r2SCAN with HSE06 band edges gives a substitutional calcium impurity at the lanthanum site (Ca_La) in La3MgAlS7 (No. 173) a (+/0) CTL above the VBM of 0.25 eV, a (+/0) CTL below the CBM of 3.12 eV, a (0/-) CTL above the VBM of 0.43 eV and a (0/-) CTL below the CBM of 2.94 eV.